Simulation summary

IrNb4S8 (P63/mmc) / DFT-r2SCAN / lightness in the CIE L*a*b* color space: 69 / CIELAB a* (+ red, − green): -3 / CIELAB b*: 1 / colour coordinate C* (CIELAB): 3
Ba₂InGa₄Sn₃ (P4̄m2, No. 115) / DFT-r2SCAN / lightness in the CIE L*a*b* color space: 82 / CIELAB a* (+ red, − green): -2 / CIELAB b*: -1 / colour coordinate C* (CIELAB): 3